Relaxed structures from a DFT study of Fe on Si's site at the C core of the Lomer edge dislocation in SiC (F-43m)

They can include metastable forms and reference structures, such as a clean host or a free molecule. Learned potentials proposed many of the starting structures, and made any amorphous part.

The defect in the dipole's cell (C280FeSi279, charge +2, net moment 4 μB), relaxed in r2SCAN:
560
Lattice="15.3561 -15.482 -1.5404 15.3562 15.482 1.5401 0 0 12.3218" pbc="T T T"
Si 15.324 -13.818 0.002
C 16.973 -12.726 0
C 13.923 -12.649 0.001
Si 15.751 -9.399 0
Si 18.828 -9.446 -0.001
Si 12.741 -9.323 0.001
Si 9.73 -9.21 0
C 20.43 -8.36 -0.001
C 14.278 -8.267 -0.001
C 17.314 -8.306 -0.001
C 8.189 -8.196 0
C 11.272 -8.209 0
Si 6.648 -5.163 0
Si 9.726 -5.163 0
Si 12.735 -5.075 -0.001
Si 15.73 -4.991 -0.001
Si 18.817 -4.951 0
Si 21.949 -4.901 0.007
Si 25.141 -4.901 0.008
C 8.188 -4.178 0
C 5.177 -4.06 0.001
C 11.199 -4.059 -0.001
C 14.163 -3.905 -0.001
C 17.21 -3.859 -0.001
C 20.334 -3.792 0.002
C 23.545 -3.777 -0.016
C 26.755 -3.793 0.004
Si 7.036 -1.043 0
Si 9.338 -1.042 0
Si 4.184 -0.676 0.001
Si 12.189 -0.675 -0.001
Si 1.136 -0.581 0.002
Si 15.238 -0.58 -0.001
Si 18.341 -0.512 -0.001
Si 28.748 -0.512 0.002
Si 21.514 -0.349 0.009
Si 25.576 -0.349 0.011
C 15.077 -14.902 1.542
Si 14.08 -11.564 1.542
Si 17.128 -11.633 1.541
C 18.761 -10.564 1.541
C 15.668 -10.491 1.541
C 12.679 -10.377 1.54
Si 8.188 -7.184 1.54
Si 11.274 -7.189 1.54
Si 14.289 -7.199 1.54
Si 17.325 -7.195 1.54
Si 20.429 -7.216 1.54
Si 23.545 -7.22 1.54
C 6.641 -6.177 1.541
C 9.736 -6.177 1.54
C 12.78 -6.12 1.539
C 15.787 -6.083 1.539
C 18.865 -6.078 1.539
C 21.981 -6.055 1.54
Si 8.188 -3.176 1.54
Si 5.251 -3.019 1.541
Si 11.123 -3.019 1.54
Si 14.032 -2.822 1.539
Si 17.08 -2.758 1.539
Si 20.231 -2.654 1.539
Si 26.859 -2.654 1.542
Fe 23.545 -2.471 1.54
C 6.771 -2.05 1.541
C 9.604 -2.049 1.54
C 3.935 -1.756 1.541
C 12.44 -1.754 1.539
C 15.452 -1.665 1.539
C 18.53 -1.606 1.539
C 28.559 -1.607 1.542
C 21.65 -1.421 1.539
C 25.439 -1.422 1.542
Si 6.242 1.438 1.541
Si 10.132 1.439 1.54
Si 3.057 1.6 1.541
Si 13.318 1.601 1.539
Si 16.408 1.664 1.539
Si 19.427 1.763 1.539
Si 27.663 1.763 1.542
Si 22.257 2.081 1.539
Si 24.835 2.081 1.542
C 8.189 2.408 1.54
C 4.784 2.654 1.541
C 11.592 2.653 1.54
C 14.76 2.756 1.54
C 17.811 2.832 1.54
C 20.704 3.045 1.54
C 26.387 3.045 1.541
C 23.545 3.322 1.54
Si 6.622 5.941 1.54
Si 9.754 5.942 1.54
Si 12.905 6.036 1.54
Si 15.982 6.083 1.54
Si 18.992 6.16 1.54
Si 22.002 6.273 1.54
C 8.188 7.105 1.54
C 11.303 7.122 1.54
C 14.418 7.175 1.541
C 17.455 7.214 1.541
C 20.461 7.273 1.54
Si 18.996 10.407 1.541
Si 12.916 10.531 1.542
Si 16.002 10.49 1.541
C 14.522 11.622 1.542
C 17.569 11.576 1.542
Si 15.322 -13.819 3.083
C 16.972 -12.726 3.082
C 13.922 -12.65 3.084
Si 15.751 -9.399 3.081
Si 18.828 -9.446 3.081
Si 12.741 -9.322 3.081
Si 9.73 -9.209 3.081
C 20.43 -8.36 3.081
C 14.278 -8.267 3.08
C 17.314 -8.306 3.08
C 8.189 -8.196 3.081
C 11.272 -8.209 3.081
Si 6.648 -5.162 3.081
Si 9.726 -5.163 3.08
Si 12.735 -5.075 3.08
Si 15.73 -4.991 3.08
Si 18.817 -4.951 3.079
Si 21.949 -4.901 3.073
Si 25.141 -4.901 3.074
C 8.188 -4.178 3.081
C 5.177 -4.06 3.082
C 11.199 -4.059 3.08
C 14.163 -3.905 3.079
C 17.211 -3.859 3.079
C 20.335 -3.792 3.076
C 23.545 -3.777 3.096
C 26.755 -3.793 3.078
Si 7.036 -1.043 3.081
Si 9.338 -1.042 3.08
Si 4.184 -0.676 3.082
Si 12.189 -0.675 3.08
Si 1.136 -0.581 3.082
Si 15.238 -0.58 3.079
Si 18.341 -0.512 3.078
Si 28.748 -0.512 3.081
Si 21.515 -0.349 3.069
Si 25.576 -0.349 3.072
C 5.904 0.379 3.081
C 10.471 0.38 3.08
C 2.806 0.517 3.082
C 13.57 0.518 3.08
C 16.655 0.581 3.08
C 19.74 0.689 3.086
C 27.349 0.689 3.088
C 22.727 1.067 3.078
C 24.363 1.067 3.08
Si 8.188 3.578 3.081
Si 4.91 3.76 3.081
Si 11.466 3.76 3.08
Si 14.604 3.849 3.08
Si 17.652 3.918 3.08
Si 20.609 4.096 3.08
Si 26.482 4.096 3.082
Si 23.545 4.284 3.081
C 6.598 4.78 3.081
C 9.779 4.78 3.081
C 12.971 4.918 3.081
C 16.066 4.991 3.081
C 19.055 5.105 3.081
C 22.014 5.268 3.081
C 25.076 5.268 3.081
Si 11.305 8.266 3.081
Si 14.408 8.286 3.081
Si 17.443 8.283 3.081
Si 20.457 8.294 3.08
C 9.752 9.426 3.081
C 12.868 9.403 3.082
C 15.945 9.398 3.082
C 18.953 9.362 3.082
Si 14.652 12.724 3.082
Si 17.698 12.659 3.082
C 16.279 13.815 3.082
C 15.07 -14.905 4.622
Si 14.08 -11.564 4.623
Si 17.127 -11.633 4.622
C 18.761 -10.564 4.622
C 15.667 -10.491 4.622
C 12.678 -10.377 4.621
Si 8.188 -7.183 4.621
Si 11.275 -7.189 4.621
Si 14.289 -7.199 4.62
Si 17.326 -7.195 4.62
Si 20.43 -7.211 4.621
Si 23.545 -7.214 4.621
C 6.641 -6.177 4.621
C 9.736 -6.177 4.621
C 12.78 -6.119 4.62
C 15.787 -6.083 4.62
C 18.866 -6.076 4.62
C 21.983 -6.047 4.623
Si 8.188 -3.176 4.621
Si 5.25 -3.019 4.622
Si 11.125 -3.018 4.62
Si 14.037 -2.821 4.619
Si 17.094 -2.759 4.618
Si 20.254 -2.669 4.615
Si 26.836 -2.669 4.617
Si 23.546 -2.503 4.595
C 6.771 -2.05 4.621
C 9.605 -2.049 4.62
C 3.932 -1.757 4.622
C 12.444 -1.755 4.62
C 15.462 -1.666 4.619
C 18.557 -1.609 4.617
C 28.532 -1.61 4.62
C 21.766 -1.471 4.61
C 25.324 -1.472 4.612
Si 6.242 1.437 4.622
Si 10.132 1.439 4.621
Si 3.056 1.599 4.622
Si 13.319 1.6 4.62
Si 16.41 1.663 4.62
Si 19.429 1.762 4.621
Si 27.661 1.762 4.625
Si 22.256 2.079 4.618
Si 24.835 2.08 4.621
C 8.189 2.408 4.621
C 4.783 2.654 4.622
C 11.593 2.653 4.621
C 14.761 2.755 4.621
C 17.812 2.832 4.623
C 20.704 3.045 4.621
C 26.386 3.045 4.622
C 23.545 3.32 4.621
Si 6.622 5.941 4.622
Si 9.755 5.942 4.622
Si 12.905 6.036 4.622
Si 15.982 6.084 4.622
Si 18.992 6.16 4.62
Si 22.002 6.273 4.621
C 8.188 7.105 4.622
C 11.303 7.122 4.622
C 14.418 7.175 4.622
C 17.455 7.214 4.622
C 20.461 7.273 4.621
Si 18.996 10.407 4.622
Si 12.916 10.531 4.621
Si 16.002 10.491 4.622
C 14.522 11.622 4.622
C 17.569 11.576 4.622
C 23.545 -3.694 6.146
Si 15.318 -13.821 6.163
C 13.917 -12.654 6.162
C 16.97 -12.727 6.162
Si 15.752 -9.398 6.161
Si 18.829 -9.445 6.162
Si 12.741 -9.322 6.162
Si 9.73 -9.209 6.161
C 20.432 -8.356 6.162
C 14.278 -8.267 6.16
C 17.315 -8.305 6.161
C 8.189 -8.195 6.161
C 11.272 -8.209 6.161
Si 6.648 -5.162 6.161
Si 9.727 -5.162 6.161
Si 12.736 -5.074 6.16
Si 15.732 -4.99 6.16
Si 18.821 -4.95 6.159
Si 21.963 -4.882 6.155
Si 25.127 -4.882 6.156
C 8.188 -4.178 6.161
C 5.176 -4.059 6.162
C 11.2 -4.059 6.16
C 14.165 -3.904 6.16
C 17.215 -3.859 6.159
C 20.34 -3.789 6.158
C 26.749 -3.79 6.16
Si 7.036 -1.042 6.161
Si 9.338 -1.042 6.161
Si 4.182 -0.676 6.162
Si 12.191 -0.675 6.16
Si 1.131 -0.582 6.163
Si 15.244 -0.581 6.159
Si 18.352 -0.517 6.159
Si 28.737 -0.517 6.162
Si 21.546 -0.364 6.157
Si 25.545 -0.364 6.16
C 5.902 0.378 6.162
C 10.473 0.379 6.161
C 2.802 0.516 6.162
C 13.573 0.517 6.16
C 16.663 0.577 6.16
C 19.759 0.674 6.16
C 27.33 0.674 6.162
C 22.73 1.067 6.159
C 24.361 1.066 6.161
Si 8.188 3.578 6.162
Si 4.91 3.76 6.162
Si 11.466 3.761 6.161
Si 14.605 3.849 6.161
Si 17.653 3.918 6.161
Si 20.609 4.096 6.16
Si 26.481 4.096 6.162
Si 23.545 4.284 6.161
C 6.598 4.781 6.162
C 9.779 4.781 6.162
C 12.972 4.918 6.162
C 16.066 4.991 6.162
C 19.056 5.105 6.162
C 22.015 5.268 6.161
C 25.076 5.268 6.161
Si 11.303 8.27 6.163
Si 14.407 8.287 6.162
Si 17.443 8.283 6.162
Si 20.457 8.294 6.161
C 9.75 9.435 6.165
C 12.867 9.405 6.162
C 15.945 9.398 6.162
C 18.953 9.362 6.162
Si 14.639 12.723 6.162
Si 17.693 12.66 6.162
C 16.27 13.814 6.162
C 15.07 -14.906 7.703
Si 14.08 -11.564 7.701
Si 17.127 -11.633 7.701
C 18.761 -10.564 7.701
C 15.667 -10.491 7.7
C 12.678 -10.377 7.701
Si 8.188 -7.183 7.701
Si 11.275 -7.188 7.701
Si 14.29 -7.199 7.701
Si 17.327 -7.194 7.7
Si 20.436 -7.205 7.701
Si 23.545 -7.207 7.701
C 6.641 -6.177 7.702
C 9.736 -6.177 7.701
C 12.781 -6.119 7.7
C 15.789 -6.082 7.7
C 18.868 -6.074 7.7
C 21.99 -6.033 7.701
Si 8.187 -3.175 7.701
Si 5.25 -3.018 7.702
Si 11.125 -3.018 7.7
Si 14.038 -2.821 7.7
Si 17.095 -2.759 7.7
Si 20.256 -2.669 7.7
Si 26.834 -2.669 7.702
Si 23.546 -2.524 7.701
C 6.77 -2.05 7.702
C 9.605 -2.049 7.701
C 3.931 -1.757 7.702
C 12.444 -1.755 7.7
C 15.463 -1.667 7.7
C 18.559 -1.61 7.7
C 28.53 -1.611 7.703
C 21.772 -1.477 7.7
C 25.317 -1.478 7.702
Si 6.241 1.437 7.702
Si 10.133 1.438 7.701
Si 3.054 1.599 7.702
Si 13.321 1.599 7.7
Si 16.413 1.661 7.7
Si 19.437 1.756 7.7
Si 27.653 1.756 7.703
Si 22.256 2.08 7.7
Si 24.835 2.08 7.703
C 8.189 2.408 7.702
C 4.782 2.653 7.702
C 11.594 2.653 7.701
C 14.763 2.754 7.701
C 17.817 2.828 7.701
C 20.705 3.044 7.701
C 26.386 3.045 7.702
C 23.545 3.32 7.701
Si 6.623 5.944 7.702
Si 9.754 5.944 7.702
Si 12.904 6.037 7.702
Si 15.981 6.084 7.702
Si 18.992 6.16 7.701
Si 22.002 6.274 7.701
C 8.188 7.109 7.703
C 11.301 7.125 7.703
C 14.418 7.176 7.702
C 17.455 7.215 7.702
C 20.461 7.273 7.702
Si 18.995 10.408 7.702
Si 12.912 10.532 7.702
Si 16 10.492 7.702
C 14.518 11.622 7.702
C 17.567 11.576 7.702
Si 15.322 -13.819 9.242
C 13.922 -12.65 9.24
C 16.972 -12.726 9.241
Si 15.752 -9.398 9.241
Si 18.829 -9.445 9.24
Si 12.741 -9.322 9.242
Si 9.73 -9.209 9.241
C 20.432 -8.356 9.239
C 14.278 -8.267 9.24
C 17.315 -8.306 9.24
C 8.189 -8.196 9.241
C 11.272 -8.209 9.241
Si 6.648 -5.162 9.242
Si 9.727 -5.163 9.241
Si 12.736 -5.074 9.241
Si 15.732 -4.99 9.24
Si 18.821 -4.95 9.241
Si 21.963 -4.882 9.246
Si 25.127 -4.882 9.247
C 8.188 -4.178 9.242
C 5.176 -4.06 9.243
C 11.2 -4.059 9.241
C 14.165 -3.904 9.24
C 17.215 -3.859 9.24
C 20.34 -3.789 9.242
C 26.749 -3.79 9.244
Si 7.036 -1.042 9.242
Si 9.338 -1.042 9.241
Si 4.182 -0.677 9.242
Si 12.191 -0.675 9.24
Si 1.131 -0.582 9.243
Si 15.244 -0.581 9.24
Si 18.352 -0.517 9.24
Si 28.737 -0.517 9.244
Si 21.546 -0.364 9.243
Si 25.544 -0.364 9.245
C 5.902 0.378 9.242
C 10.473 0.379 9.241
C 2.802 0.516 9.243
C 13.573 0.517 9.241
C 16.663 0.577 9.241
C 19.759 0.674 9.24
C 27.33 0.674 9.243
C 22.729 1.067 9.241
C 24.361 1.066 9.243
Si 8.188 3.578 9.241
Si 4.91 3.76 9.242
Si 11.466 3.761 9.241
Si 14.605 3.849 9.24
Si 17.653 3.918 9.239
Si 20.609 4.096 9.24
Si 26.481 4.096 9.242
Si 23.545 4.284 9.241
C 6.598 4.781 9.242
C 9.779 4.781 9.241
C 12.971 4.918 9.241
C 16.066 4.991 9.241
C 19.056 5.105 9.241
C 22.015 5.268 9.241
C 25.076 5.268 9.241
Si 11.298 8.277 9.242
Si 14.405 8.288 9.242
Si 17.442 8.284 9.242
Si 20.457 8.294 9.241
C 9.743 9.448 9.242
C 12.865 9.407 9.242
C 15.944 9.399 9.243
C 18.952 9.362 9.242
Si 14.637 12.722 9.243
Si 17.692 12.66 9.243
C 16.268 13.814 9.243
C 23.545 -3.694 9.256
C 15.077 -14.902 10.782
Si 14.081 -11.564 10.782
Si 17.128 -11.633 10.782
C 18.762 -10.563 10.781
C 15.668 -10.49 10.781
C 12.679 -10.377 10.781
Si 8.188 -7.184 10.782
Si 11.274 -7.189 10.782
Si 14.289 -7.199 10.781
Si 17.326 -7.195 10.781
Si 20.43 -7.212 10.78
Si 23.545 -7.214 10.782
C 6.641 -6.177 10.782
C 9.736 -6.177 10.781
C 12.78 -6.12 10.78
C 15.787 -6.083 10.78
C 18.866 -6.076 10.781
C 21.983 -6.047 10.778
Si 8.187 -3.176 10.781
Si 5.25 -3.019 10.782
Si 11.125 -3.018 10.781
Si 14.037 -2.822 10.78
Si 17.094 -2.759 10.781
Si 20.254 -2.669 10.785
Si 26.836 -2.669 10.788
Si 23.546 -2.503 10.807
C 6.77 -2.05 10.782
C 9.605 -2.049 10.781
C 3.932 -1.757 10.783
C 12.444 -1.755 10.781
C 15.462 -1.667 10.781
C 18.557 -1.609 10.782
C 28.532 -1.61 10.785
C 21.765 -1.471 10.79
C 25.324 -1.472 10.792
Si 6.242 1.437 10.782
Si 10.132 1.438 10.781
Si 3.056 1.599 10.782
Si 13.319 1.6 10.78
Si 16.41 1.663 10.779
Si 19.428 1.762 10.778
Si 27.661 1.762 10.781
Si 22.256 2.079 10.782
Si 24.835 2.08 10.784
C 8.189 2.408 10.781
C 4.783 2.654 10.782
C 11.593 2.653 10.781
C 14.761 2.755 10.781
C 17.812 2.832 10.778
C 20.704 3.045 10.78
C 26.386 3.045 10.781
C 23.545 3.32 10.781
Si 6.623 5.944 10.781
Si 9.754 5.944 10.781
Si 12.904 6.037 10.781
Si 15.981 6.084 10.781
Si 18.992 6.16 10.781
Si 22.002 6.273 10.781
C 8.188 7.109 10.78
C 11.301 7.125 10.78
C 14.418 7.175 10.782
C 17.455 7.214 10.782
C 20.461 7.273 10.782
Si 18.995 10.408 10.783
Si 12.912 10.532 10.784
Si 16 10.491 10.783
C 14.518 11.622 10.784
C 17.567 11.576 10.783
C 5.904 0.379 12.322
C 10.471 0.379 12.321
C 2.806 0.517 12.323
C 13.57 0.518 12.321
C 16.655 0.58 12.32
C 19.74 0.689 12.314
C 27.349 0.689 12.316
C 22.727 1.067 12.322
C 24.363 1.067 12.324
Si 8.188 3.578 12.321
Si 4.911 3.76 12.322
Si 11.465 3.761 12.321
Si 14.604 3.85 12.321
Si 17.652 3.918 12.32
Si 20.609 4.096 12.32
Si 26.482 4.096 12.322
Si 23.545 4.284 12.321
C 6.598 4.781 12.321
C 9.779 4.781 12.321
C 12.971 4.918 12.321
C 16.065 4.991 12.322
C 19.055 5.105 12.322
C 22.014 5.268 12.321
C 25.076 5.268 12.322
Si 11.303 8.27 12.322
Si 14.407 8.287 12.323
Si 17.443 8.283 12.322
Si 20.457 8.294 12.322
C 9.75 9.435 12.319
C 12.867 9.405 12.323
C 15.945 9.398 12.323
C 18.953 9.362 12.323
Si 14.639 12.722 12.325
Si 17.693 12.66 12.323
C 16.27 13.814 12.324
